{"compound": "cesium platinum selenide (CsPt2Se2)", "space_group": "R-3m", "method": "HSEsol", "magnetic moment [μB per atom]": 0.00}
{"compound": "potassium cobalt fluoride (KCo2F6)", "space_group": "P21/m", "method": "r2SCAN+U", "magnetic moment [μB per atom]": 0.11}
{"compound": "potassium gold selenide (K3AuSe2)", "space_group": "R-3c", "method": "r2SCAN+rVV10", "magnetic moment [μB per atom]": 0.00}
{"compound": "barium gadolinium gold selenide (BaGdAuSe3)", "space_group": "Cmcm", "method": "r2SCAN+rVV10", "remark": "the magnetic order is undecided", "magnetic moment [μB per atom]": 0.00}
{"compound": "NaCa2Cd intermetallic", "space_group": "Fm-3m", "method": "r2SCAN", "magnetic moment [μB per atom]": 0.15}
{"compound": "HfSSi", "space_group": "P4/nmm", "method": "PBE", "magnetic moment [μB per atom]": 0.00}
{"compound": "potassium beryllium palladium fluoride (KBePdF5)", "space_group": "C2/c", "method": "r2SCAN", "magnetic moment [μB per atom]": 0.00}
{"compound": "CoF6H3", "space_group": "P-1", "method": "r2SCAN+U", "magnetic moment [μB per atom]": 0.00}
{"compound": "iron rhodium silicide (Fe2RhSi)", "space_group": "R-3m", "method": "r2SCAN", "magnetic moment [μB per atom]": 1.29}
{"compound": "CrMn2O6Sb", "space_group": "R3", "method": "PBE", "magnetic moment [μB per atom]": 0.00}
{"compound": "ScPd intermetallic", "space_group": "Pnma", "method": "r2SCAN", "magnetic moment [μB per atom]": 0.00}
{"compound": "barium nickel oxide (Ba3NiO4)", "space_group": "R-3c", "method": "PBE", "magnetic moment [μB per atom]": 0.25}